Computed values

Formula & Theory & Remark & Segregation energy from the energetically most favorable site in bulk rhodium (negative if exothermic) [eV] \\
\hline
Ir diffusion along the Σ5 (210)[001] symmetric tilt grain boundary in fcc Rh & RPBE & the same calculation in r2SCAN missed its lab check & -0.03 \\